When an intermediate in the gas-phase exchange of ligands between WH(O)Cl$_{3}$ and BH$_{3}$ to give WH$_{2}$(O)Cl$_{2}$ and BH$_{2}$Cl (singlet, with both the old and the new bonds) is calculated with r2SCAN-D4//ωB97X-D3(BJ) (remark: not checked against measurements), the enthalpy at 298 K relative to the separated reactants is -67.4 kJ/mol.
When MoCl$_{5}$ adsorbed on α-cristobalite SiO$_{2}$(101) with 4.9 Si-CH$_{3}$ per nm² (coverage 0.61 per nm², intact) is calculated with RPBE-D3//r2SCAN+rVV10 (remark: not checked against measurements; at best metastable, as a reacted form is lower in r2SCAN+rVV10), the adsorption energy (negative if bound) is -0.45 eV.
We ran RPBE//r2SCAN+rVV10 on the reaction Al* + F* + SiBr4(g) → AlBr* + SiFBr3(g) at a top Al atom (originally bonded to 3 F and 3 O) on fluorinated α-Al$_{2}$O$_{3}$(0001) with 10.2 F/nm² (in a rebuilt form of the surface, 1.37 nm² cell) (remark: not checked against measurements; the surface has many rebuilt forms, and lower ones may exist) and found that its reaction energy of the ligand's uptake is -0.41 eV.
When one impact of a neutral 35 eV Ar atom on restructured a-Si$_{3}$N$_{4}$ with NH$_{2}$ and NH (incident along the normal, on a line that passes 1.12 Å from N 4.2 Å below the top and 0.41 Å from Si 5.2 Å below the top, slab at 0 K, depths below the host's highest atom, negative above it) is calculated with r2SCAN molecular dynamics (remark: one trajectory, not a mean; a learned potential made the glass), the kinetic energy of the slab (at 31.5 fs) is 0.85 eV, the kinetic energy of the slab (at 37.6 fs) is 5.66 eV, the kinetic energy of the slab (at 43.1 fs) is 9.20 eV, the kinetic energy of the slab (at 71.3 fs) is 10.14 eV, the kinetic energy of the slab (at 126.8 fs) is 12.46 eV and the kinetic energy of the slab (at 190.9 fs) is 8.94 eV.